[r2SCAN+rVV10] vitreous GeSe₂, one NH3 molecule, lowest-energy interstitial site of one cell, centre 2.51 Å from the nearest pristine host atom, shortest contact with the host N···Se 2.71 Å, static configuration (remark: a learned potential made the glass; counted from a lower form of the glass): harmonic wavenumber of the guest with the glass held still (highest mode) = 3550 cm-1, harmonic wavenumber of the guest with the glass held still (2nd highest mode) = 3520 cm-1, harmonic wavenumber of the guest with the glass held still (3rd highest mode) = 3410 cm-1, harmonic wavenumber of the guest with the glass held still (4th highest mode) = 1620 cm-1, harmonic wavenumber of the guest with the glass held still (5th highest mode) = 1620 cm-1, harmonic wavenumber of the guest with the glass held still (6th highest mode) = 1070 cm-1
[r2SCAN+rVV10] vitreous GeO₂, one Ar atom, at one cell's bottleneck, in a ring of 8 Ge and 8 O atoms, centred 2.09 Å from the nearest atom of the undisturbed glass, closest contact Ar to O 2.60 Å, at the transition state (remark: a learned potential made the glass): harmonic wavenumber of the guest with the glass held still (highest mode) = 210 cm-1, harmonic wavenumber of the guest with the glass held still (2nd highest mode) = 160 cm-1